Within PBEsol, RhNi₂Cu₂ (I4/mmm) is found to have a ρ_calc of 10.05 g/cc, an average nearest-neighbor distance ⟨d_NN⟩ of 2.469 angstrom, a lattice parameter a of 2.550 angstrom, a lattice constant c of 17.66 angstrom and a ⟨d_NN⟩ (Rh site, 12-fold coordination) of 2.596 angstrom.

Within GW (G0W0@LDA), Ga₂AlPAs₂ (P3m1) (uniaxial strain ∥ [0001]: -1.2%) is found to have a calculated smallest valence-to-conduction band gap at the same k-point of 1.203 eV.

Within PBEsol, NbCo₂Ru (P4/mmm) is found to have a θ_D^el of 518.5 K.

VAl (P6̄m2) (+3% (0001) biaxial strain) was studied in WC, where its DOS within ~0.2 eV of E_F equals 0.741 states/eV per atom and its average v_F equals 3.582 10⁵ m/s.